DFT results

CH2CHCH(CH2)O* + O* → CH2CCH(CH2)O* + OH* step on the (100) surface of Ir by harmonic transition-state theory on RPBE//rev-vdW-DF2 -> log₁₀(k1/s⁻¹), forward step, per site with θ = 1 for each adsorbed reactant, T = 200 °C 1.3, log₁₀(k1/s⁻¹), forward step, per site with θ = 1 for each adsorbed reactant, T = 300 °C 3.3, log₁₀(k1/s⁻¹), forward step, per site with θ = 1 for each adsorbed reactant, T = 400 °C 4.8, log10 of the reverse reaction rate per site in s⁻¹ at unit coverages and 300 °C 1.5
amorphous InGaZnO4 bearing 6.9 OH groups per square nanometer, surface Ga atom (bonded to 4 O, and to N of the adsorbate; 1.0 Å below the adsorbate-free surface's top heavy atom; one of 2 alike) beside intact adsorbed In(NMe2)3, adsorbate coverage of 0.86 per nm² by r2SCAN ΔSCF on r2SCAN+rVV10 geometries (remark: its lab check passed, but had no case like this; one small patch, and a learned potential made the glass; the surface is metastable, as it has a lower form) -> ΔBE(Ga 2p3/2) vs. the substrate peak 0.26 eV, Ga 2p3/2 XPS shift due to initial-state effects, measured from the substrate's own peak 0.03 eV, Ga 2p3/2 final-state shift vs. the substrate line 0.23 eV